DFT results

In the lab, SiO2 (amorphous) shows an electron affinity of 0.9 eV (300 K, approximate).
Q: What does DFT (r2SCAN) give for a (0001) slab of α-quartz SiO2 (9.2 Å film)?
A: The CBM depth below vacuum is 4.68 eV.

Task: estimate the AM05 result for TiZr2N3 (P-3m1, #164).
Answer: electronic DOS in a window of about ±0.2 eV centered on the Fermi energy 0.351 states/eV per atom

Q: What does DFT (PBEsol) give for a neutral Sn-site vacancy (next to 6 S) in Sn2Pt2S7Se (P3m1, #156) (36-atom cell) (remark: doubtful: the moment doesn't fit the electron count, so bands are partly filled on this k-mesh)?
A: The net spin magnetization integrated over the cell is 0.979 μ_B and the max. atomic spin moment ms is 0.142 μ_B.

Q: What does DFT (PBE) give for SnSi2Ge3 (I-4m2, #119)?
A: The mh* (harmonic average over directions) is 0.084 m_0.

Task: estimate the DFT (PBE) result for a 2D sheet of ordered MoSe1.5S0.5 (remark: doubtful: it includes the strain energy of another functional's geometry).
Answer: enthalpy of mixing from the two-dimensional end members MoS2 and MoSe2 of the same structure type 1.794 meV/atom

Task: estimate the DFT (PBE) result for a (11-20) slab of ordered Hf0.5Ti0.5H2 (R-3m, #166) (8.2 Å film).
Answer: electron work function 3.13 eV

Q: What does PET-MAD-S 1.6+D3(BJ) (machine-learned potential) give for CdSiN2 (R3m, #160)?
A: The heat of formation is -0.30 eV atom⁻¹.

Q: What does DFT (PBE) give for Ti2NbN3 (C2/m)?
A: The heat of formation is -1.50 eV atom⁻¹.